barium stannate (space group Pm3̄m), mode I cleavage on (100), perovskite (cubic), layer spacing 2.07 Å at the cut, mixed Ba–O and Sn–O terminations on the two sides
functional: r2SCAN+rVV10 on r2SCAN geometries
remark: not checked against measurements
σ_max of the rigid traction–separation curve (estimated at the r²SCAN peak position): 20.2 GPa

Fe (space group Im-3m), cleavage through a sheet of interstitial H in the (100) plane, 3.22 H per nm² or 1 per 4 primitive cells of the plane, neutral cell, cut between atomic planes 1.39 Å apart
functional: r2SCAN+rVV10 on rescaled PBEsol geometries
remark: not checked against measurements
σ_max of the rigid traction–separation curve (estimated at the PBEsol peak position): 34.5 GPa

IGZO (space group R3m), mode I cleavage on (0001), cation-ordered R3m phase, cleaved between planes 1.96 Å apart, O-terminated on one side and Ga+O-terminated on the other
functional: PBEsol on rescaled r2SCAN geometries
remark: not checked against measurements
σ_max of the rigid traction–separation curve (estimated at the r²SCAN peak position): 26.2 GPa